Calculated properties

Crystal  Case  Theory  Remark  Result
otherwise bare GaAs(110) with its in-plane lattice constants changed by −1.5%  reaction CH3* + H* → CH4(g) (recombinative desorption) at two bonded surface atoms (Ga-CH3 and As-H), 1.31 nm² supercell  r2SCAN+rVV10  -  C-H distance at the transition state (a bond that the reaction forms) 1.59 Å; Ga-C distance at the transition state (a bond that the reaction breaks) 2.13 Å; As-H distance at the transition state (a bond that the reaction breaks) 1.82 Å; lower bound on the transition state's imaginary frequency 1111 cm-1
Ni(111) slab with an adatom  reaction Ni(CO)2* → Ni(CO)2(g) at the added Ni atom (originally bonded to 3 Ni), 1.30 nm² supercell  rev-vdW-DF2//r2SCAN+rVV10  not checked against measurements  desorption energy of the etch product 2.81 eV
amorphous La2O3  reaction La-O + HCl → La-Cl + H-O of one molecule with one La-O bond, at one 2.82 Å bond picked as typical, with the attacked La bonded to 6 O, and the leaving O to 5 La at angles of 81°, 85°, 93° and 175° to the bond, in the product  r2SCAN+rVV10  a learned potential made the glass; other bonds change too; the molecule falls apart with no barrier; the attacked bond doesn't fully break  Bader charge of the attacked La 2.04 e; Bader charge of the leaving O -1.41 e; Bader charge of the molecule's Cl -0.77 e; Bader charge of the transferred H 0.62 e
tetragonal (P42/nmc) Hf0.5Zr0.5O2 with Mg on 3.12% of the cation sites and Ta on 6.25% of the cation sites  stress-free, one quasi-random Zr15Hf14Ta2MgO64 cell  r2SCAN  the same calculation in r2SCAN+rVV10 missed its lab check; functionals disagree widely  mean static permittivity (at fixed strain) 73.9; lowest principal static permittivity (at fixed strain) 19.0; middle principal static permittivity (at fixed strain) 74.6; highest principal static permittivity (at fixed strain) 128.1
clean monoclinic HfO2(-111) surface  one impact of a neutral 25 eV C atom, incident at 90° to the surface plane, undeflected path 0.80 Å from O and 1.59 Å from Hf, respectively 1.2 and 1.2 Å beneath the highest host atom, depth positive below that atom, target temperature 0 K  r2SCAN molecular dynamics  the total energy wasn't well conserved; one trajectory, not a mean  kinetic energy of the projectile (at 0.4 fs) 25.13 eV; kinetic energy of the projectile (at 3.6 fs) 25.31 eV; kinetic energy of the projectile (at 6.7 fs) 25.54 eV; kinetic energy of the projectile (at 9.8 fs) 25.68 eV; kinetic energy of the projectile (at 12.9 fs) 25.48 eV; kinetic energy of the projectile (at 16 fs) 19.28 eV
aluminium nitride (AlN)  (Ga(Al) + V(N)) complex, N↑ − N↓ equivalent to 0 μB at q = +3 and 1 μB at q = +2  HSE06  -  transition level above valence band (+3/+2) 0.84 eV; transition level below conduction band (+3/+2) 4.76 eV
reaction SiHCl3* → SiHCl2* + Cl* on Si-terminated IrSi(011) (axes b < a < c) precovered with 2.5 CH2CHCH2 per nm²  supercell area of 1.57 nm²  rev-vdW-DF2  this method missed its lab check on clean surfaces' barriers; the barrier may be too high, as the path starts above the reactants' lowest state; the layer rearranges into a higher form than its reference, and a lower one may exist; the saddle is mainly another motion than the bond's breaking; further bonds break past the saddle  activation barrier from the adsorbed reactant 0.71 eV; reverse activation barrier from the separately adsorbed products 1.69 eV; energy of the transition state relative to the gas-phase reactant 0.33 eV
a single W adatom on one layer of pseudomorphic Pd on Cu(100)  -  transition-state theory on PBEsol  not checked against measurements; the adatom is metastable, as it's lower once it enters or rearranges the surface; the adatom is partly embedded, or the surface buckles under it; probably depends on the cell's size; the added element's arrangement is assumed; the prefactor is assumed, and may be tenfold off  rate per path of exchange with a surface atom (25 °C) 290 s⁻¹; rate per path of exchange with a surface atom (100 °C) 44000 s⁻¹; rate per path of exchange with a surface atom (250 °C) 1.4e+07 s⁻¹; rate per path of exchange with a surface atom (400 °C) 3.7e+08 s⁻¹
amorphous indium-zinc oxide (2:1 In:Zn)  In atom (bonded to 6 O; 3.70 Å from the defect) at an O vacancy (charge 0; the missing O was bonded to 2 In and 1 Zn; nearest metals In at 1.5 Å, In at 1.9 Å, Zn at 2.1 Å, Zn at 3.6 Å and In at 3.6 Å)  r2SCAN  such values missed their lab check, which had only other elements; a learned potential made the glass; includes a lasting rearrangement of the glass  quadrupole coupling C_Q of ¹¹⁵In 258 MHz; field-gradient asymmetry η 0.83
gas-phase ion-pair formation e⁻ + Si(NMe2)(OEt) → Si(OEt)⁻ + NMe2⁺ (rearranged) + e⁻  -  CCSD(T)//ωB97X-D3(BJ)  not checked against measurements  thermochemical threshold energy at 0 K 9.30 eV
acetic acid adsorbed on bare α-Al2O3(1-102)  coverage 0.82 per nm², intact  HSE06-D3//r2SCAN+rVV10  at best metastable, as a reacted form is lower in r2SCAN+rVV10  adsorption energy (negative if bound) -1.92 eV
amorphous In-Ga-Zn oxide (In:Ga:Zn = 2:1:3)  Zn atom (bonded to 5 O; 3.18 Å from the defect) at an O vacancy holding one H (charge +1; as H on metal; the missing O was bonded to 2 In and 1 Ga; nearest metals In at 2.1 Å, In at 2.3 Å, Ga at 2.7 Å, Zn at 3.0 Å and Ga at 3.2 Å)  r2SCAN  such values missed their lab check; a learned potential made the glass; includes a lasting rearrangement of the glass  quadrupole coupling C_Q of ⁶⁷Zn 25.0 MHz; field-gradient asymmetry η 0.82
bare zinc-blende ZnS(110)  Cl atom (bonded to 3 Zn of the surface) of reacted SiCl4 (split into Cl3Si (on S and Zn) and Cl (on Zn)), θ = 0.82 nm⁻²  PBEsol ΔSCF on r2SCAN+rVV10 geometries  not checked against measurements; other products may be lower  core-level Cl 2p3/2 binding-energy shift (relative to Cl bonded to Si in gaseous SiCl4) -2.05 eV
clean (110) surface of InP  etch step *In + *PH2 + HBr(g) → *In-Br + PH3(g) (HBr turning PH2 into PH3; once the site has reacted with 2 HBr), 1.47 nm² supercell  rev-vdW-DF2//r2SCAN+rVV10  not checked against measurements; a lower path may exist; the reference surface relaxed to a lower form  activation barrier (from the adsorbed state) 0.15 eV; transition-state energy (relative to the separated reactants) -0.15 eV; reverse barrier (from the adsorbed products) 1.47 eV
gas-phase dissociative ionization e⁻ + InBr3(NCMe) → InBr3⁺ + MeCN + 2 e⁻  NCMe: acetonitrile  CCSD(T)//ωB97X-D3(BJ)  not checked against measurements  thermochemical threshold energy at 0 K 11.14 eV
single Hf atom adsorbed on Ir(100)  -  PBEsol  the same calculation in r2SCAN+rVV10 missed its lab check on barriers  hopping diffusion barrier in the easiest direction 1.273 eV; barrier for exchange with a surface atom 1.811 eV
breaking of the Si–P bond of cluster Si(OH)3–PH2 (model of phosphorus-doped Si) by OH⁻ ions in water  associative pathway, 3 additional explicit waters, etchant concentration 1 mol/L  ωB97M-V/SMD//B3LYP-D4  this method missed its lab check  electronic energy of the product complex relative to the separated reactants -155.1 kJ/mol
alpha-dibismuth triselenide  S(Se) defect, lattice site of multiplicity 3 and Wyckoff letter a, bonded to 6 Bi, bond lengths averaging 3.07 Å  DD-RSH-CAM  this method missed its lab check  only stable charge 0.00 e
reaction Rh(EtCp)(cod)* → Rh(EtCp)* + cod* on Rh(211)  cod: 1,5-cyclooctadiene  harmonic transition-state theory on rev-vdW-DF2  this method missed its lab check on barriers; an adsorbate's ring lies on the surface, and has nearly left its metal; the barrier may be far too high, as the path may not begin at the reactant's lowest pose; DFT didn't follow the whole path  log10 of the forward rate constant in s⁻¹ (200 °C) 8.1; log10 of the forward rate constant in s⁻¹ (300 °C) 8.8; log10 of the forward rate constant in s⁻¹ (400 °C) 9.4; log10 of the backward rate constant in s⁻¹ (300 °C, per site at unit coverages) -5.5
reaction PtCl2(CO)2* → PtCl2(CO)* + CO* on Si-terminated PtSi(011) (axes b < a < c) precovered with 2.5 H per nm²  supercell area of 1.58 nm²  harmonic transition-state theory on rev-vdW-DF2  this method missed its lab check on clean surfaces' barriers; a pose with a barely broken bond is lower; an adsorbed state may be short-lived; it may split as it lands; a lower path, on which other bonds change too, may exist; may be too fast, as any rise to the separated fragments isn't counted  log10 of the forward rate constant in s⁻¹ (200 °C) 9.7; log10 of the forward rate constant in s⁻¹ (300 °C) 10.4; log10 of the forward rate constant in s⁻¹ (400 °C) 10.9
bare θ-TaN(0001), ending in Ta  ordered monolayer of the carboxylic acid C13H26O2 (R-COOH → RCOO* + ½ H2, R = dodecyl), 5.38 molecules per nm², 2 per cell  BEEF-vdW on rev-vdW-DF2 geometries  not checked against measurements  work function of the uncoated surface 5.25 eV
formation of CH3* and OH* from CH3OH* on molybdenum (110) precovered with CH2CHCHCH2 at an areal density of 1.8 × 10¹⁴ cm⁻²  supercell area of 1.12 nm²  r2SCAN+rVV10//rev-vdW-DF2  the same calculation in rev-vdW-DF2 missed its lab check on clean surfaces' barriers; the layer has a lower arrangement that the search missed; any barrier to entering the layer is left out  energy of the transition state relative to the gas-phase reactant 0.15 eV
clean m-ZrO2(001)  etch step Br2(g) → Br (on 1 O) + Br (on 2 Zr), with the surface's O-Zr and Zr-O formed, and O-Zr and Zr-O parted (Br2 breaking its Br-Br bond), 1.07 nm² supercell  HSE06-D3(BJ)//r2SCAN+rVV10  not checked against measurements; the surface is metastable, as it has a lower form  reaction energy (from the separated reactants to the product) -1.78 eV
AlN, layered hexagonal, buckling suppressed by constraint, cation-site dopants Sr (12.5%) and Sn (12.5%)  fully relaxed Al36Sr6Sn6N48 supercell, one special quasi-random structure  r2SCAN+rVV10  -  mean Bader charge of Al 2.50 e; mean Bader charge of Sn 2.10 e; mean Bader charge of Sr 1.41 e; mean Bader charge of N -2.31 e